DFT results

Q: What does DFT-PBEsol give for S substituting for N in Zr6NO (space group R-3) (1 in 4)?
A: The substitution energy is 1.0 eV.

Task: estimate the AM05 result for Sc₅SiSe₃S (space group Cm) (remark: doubtful: it includes the strain energy of another functional's geometry).
Answer: energy of mixing from Sc5SiSe4 and Sc5SiS4 in the I4/m structure 6.128 meV/atom